According to DFT-PBEsol, randomly placed Sb atoms on Ir sites in Ir (space group Fm-3m) (2.9 per 100 lattice sites) has an RMS atomic displacement from lattice sites of 0.03 Å and a largest principal strain against the equal-volume perfect lattice in any cell, good to 2 points of 0.1 %.
According to DFT-PBEsol, niobium atoms randomly occupying aluminum lattice sites in NiAl (space group Pm-3m, no. 221) (24% Al-site defects, equivalent to 11.8 in every 100 lattice sites, spins initialized ferromagnetically) has an RMS atomic displacement from lattice sites of 0.16 Å and a largest principal strain against the equal-volume perfect lattice in any cell, good to 2 points of 2.2 %.
According to DFT-PBEsol, atomic site-swapping disorder in PtAl2 (space group Fm-3m, no. 225) (long-range atomic order 0.74, ordered limit 1, random limit 0) has an RMS atomic displacement from lattice sites of 0.19 Å and a largest principal strain against the equal-volume perfect lattice in any cell, good to 2 points of 0.7 %.
At the DFT-PBEsol level, randomly located oxygen interstitial defects (O_i) in Co (space group P63/mmc, no. 194) (concentration of 3.1 per 100 lattice sites, magnetic moments initialized parallel) shows an RMS atomic displacement from lattice sites of 0.07 Å, a largest principal strain against the equal-volume perfect lattice in any cell, good to 2 points of 0.4 % and an average number of cobalt atoms coordinating an interstitial of 6.
According to DFT-PBEsol, atomic site-swapping disorder in OsAl (space group Pm-3m, no. 221) (LRO parameter η = 0.75 (η = 1 perfectly ordered, η = 0 random), spins initialized parallel) (remark: relaxed without spin) has an RMS atomic displacement from lattice sites of 0.13 Å and a largest principal strain against the equal-volume perfect lattice in any cell, good to 2 points of 0.7 %.
According to DFT-PBEsol, silicon atoms randomly occupying yttrium lattice sites in YSi (space group Cmcm, no. 63) (6.2 defects per 100 lattice sites, i.e. 12% of the Y sublattice) (remark: many defects may have changed form on relaxing) has an RMS atomic displacement from lattice sites of 0.32 Å and a largest principal strain against the equal-volume perfect lattice in any cell, good to 2 points of 1.3 %.
At the DFT-PBEsol level, randomly placed Zn atoms on Rh sites in Rh (space group Fm-3m) (5.8 per 100 lattice sites) shows an RMS atomic displacement from lattice sites of 0.01 Å and a largest principal strain against the equal-volume perfect lattice in any cell, good to 2 points of 0.1 %.
According to DFT-PBEsol, osmium atoms randomly occupying silicon lattice sites in OsSi (space group Pm-3m, no. 221) (12% Si-site defects, equivalent to 6.1 in every 100 lattice sites, spins initialized ferromagnetically) (remark: relaxed without spin) has an RMS atomic displacement from lattice sites of 0.20 Å and a largest principal strain against the equal-volume perfect lattice in any cell, good to 2 points of 2.9 %.
At the DFT-PBEsol level, phosphorus atoms randomly occupying aluminum lattice sites in Al3Sc (space group Pm-3m, no. 221) (5.8 defects per 100 lattice sites, i.e. 8% of the Al sublattice) shows an RMS atomic displacement from lattice sites of 0.09 Å and a largest principal strain against the equal-volume perfect lattice in any cell, good to 2 points of 0.5 %.
At the DFT-PBEsol level, boron atoms randomly occupying nitrogen lattice sites in ZrN (space group Fm-3m, no. 225) (12.0 defects per 100 lattice sites, i.e. 24% of the N sublattice) shows an RMS atomic displacement from lattice sites of 0.04 Å and a largest principal strain against the equal-volume perfect lattice in any cell, good to 2 points of 0.1 %.
According to DFT-PBEsol, gallium atoms randomly occupying molybdenum lattice sites in Mo (space group Im-3m, no. 229) (3.0 defects per 100 lattice sites) has an RMS atomic displacement from lattice sites of 0.02 Å and a largest principal strain against the equal-volume perfect lattice in any cell, good to 2 points of 0.1 %.
At the DFT-PBEsol level, niobium atoms randomly occupying aluminum lattice sites in RuAl (space group Pm-3m, no. 221) (6.1 defects per 100 lattice sites, i.e. 12% of the Al sublattice) shows an RMS atomic displacement from lattice sites of 0.04 Å and a largest principal strain against the equal-volume perfect lattice in any cell, good to 2 points of 0.2 %.